{"formula": "α-quartz SiO2", "sg": "P3221", "case": "B on Si's site next to a vacancy of O, charge +1, atom: O with 3 Si at 1.77 to 1.82 Å, 1.8 Å from the defect", "xc": "r²SCAN ΔSCF", "remark": "such values missed their lab check; an unsure alignment", "binding-energy shift of the O 1s photoemission peak from its position in the defect-free material [eV]": 2.99, "initial-state contribution to the O 1s core-level shift relative to the perfect crystal [eV]": 3.38}
{"formula": "tricarbonyl(2,3-dimethylbutadiene)ruthenium adsorbed on diamond(100)-(2×1), with one H on each dimer atom", "case": "coverage 0.99 per nm², intact", "xc": "rev-vdW-DF2//r²SCAN+rVV10", "remark": "not checked against measurements", "energy of adsorption, negative when adsorption is favorable [eV]": -0.47}
{"formula": "the aqueous cleavage of the Si-O bond of Si(OH)3-OSi(OH)3 (a cluster model of SiO2) by H2O2 (keeping its O-O bond)", "case": "3 further explicit waters, etchant at 1 mol/L, associative path", "xc": "PBE0-D3(BJ)/SMD//B3LYP-D4", "remark": "this method missed its lab check", "ΔGRC relative to isolated reactants (T = 25 °C) [kJ/mol]": 2.4, "free energy of TS1 (Si–O formation with H transfer) relative to the isolated reactants at 25 °C [kJ/mol]": 68.7, "Gibbs free energy of the first intermediate (adduct) relative to the separated reactants at 25 °C [kJ/mol]": 64.0, "ΔG(separated reactants → TS2) at 25 °C (H transfer) [kJ/mol]": 71.4, "Gibbs free energy of the second intermediate (adduct) relative to the separated reactants at 25 °C [kJ/mol]": 74.9, "TS3 free energy vs. free reactants (Si-O bond rupture, 25 °C) [kJ/mol]": 76.8}
{"formula": "Mg on Ga's site in free-standing monolayer GaS", "xc": "r²SCAN+rVV10", "remark": "a lower bound, as the guest's own compounds aren't counted; not checked against measurements", "uncharged-defect formation energy (Ga-rich, μ_Mg from bulk hcp Mg) [eV]": 0.16, "uncharged-defect formation energy (S-rich, μ_Mg from bulk hcp Mg) [eV]": -1.31}
{"formula": "OBO(a) → BO(a) + O(a) on the Mo(321) facet", "xc": "rev-vdW-DF2", "remark": "this method missed its lab check", "activation energy from the adsorbed reactant [eV]": 0.82}
{"formula": "In2O3(111) (bixbyite, hydroxylated, 3.4 bridging OH/nm²)", "case": "band of the O-H stretch of OH bonded to two In (one mode per cell) at the reacting site before the step O-H* + SiMe3(NMe2) → O-SiMe3* + HNMe2, 1.8 nm² cell", "xc": "r²SCAN+rVV10", "average length of the stretching bonds [angstrom]": 0.962, "Cartesian interatomic force constant along the bond [eV/Å²]": 50.1}
{"formula": "a-MoO3 surface (4.1 OH nm⁻²) representing the native oxide of molybdenum", "case": "MoO2Cl2 adsorbed on a full inhibitor layer of butylphosphonic acid (bound by BuPO3H2 + OH* → PC4H10O3* + H2O; 3.4 per nm²), less one molecule per cell,, 1.46 nm² cell", "xc": "ωB97M-V//r²SCAN+rVV10", "remark": "not checked against measurements; one patch of a glass that a learned potential made; the reference layer relaxed to a lower form", "adsorption energy for molecular (undissociated) adsorption, negative if favourable [eV]": -0.76}
{"formula": "In-Ga-Zn oxide (amorphous, 3:1:2 metal atomic ratio)", "case": "Ga atom (bonded to 5 O at 1.83 to 2.25 Å), defect-free, quenched sample 7", "xc": "r²SCAN", "remark": "such values missed their lab check; a learned potential made the glass", "C_Q(⁷¹Ga) [MHz]": -23.7, "electric field gradient asymmetry parameter": 0.81}
{"formula": "gas-phase reaction SiH2Br2 + H2O → SiH2Br(OH) + HBr", "xc": "ωB97M(2)//PBE0-D3(BJ)", "enthalpy change of the reaction at 298 K [kJ/mol]": -10.7}
{"formula": "the gas-phase dissociation PdO(OH)⁺ → PdO + OH⁺", "xc": "ωB97M-V//ωB97X-D3(BJ)", "remark": "not checked against measurements; spin-contaminated", "dissociation energy at 0 K [eV]": 5.54}
{"formula": "a-InGaZnO4 (low density, 4.75 g/cc)", "case": "Ga atom (bonded to 4 O at 1.78 to 1.86 Å), defect-free, quenched sample 3", "xc": "HSE06 on r²SCAN geometries", "remark": "such values missed their lab check; a learned potential made the glass", "C_Q(⁷¹Ga) [MHz]": -13.6}
{"formula": "germanium-I", "case": "zinc at an interstitial site, neutral, 1e20 defects/cm³", "xc": "r²SCAN + T-matrix and Boltzmann transport", "remark": "this method missed its lab check; sensitive to a small gap between the defect's levels", "relative lowering of the 300 K lattice thermal conductivity [%]": 40, "300 K thermal resistivity rise due to defects [m K/kW]": 11}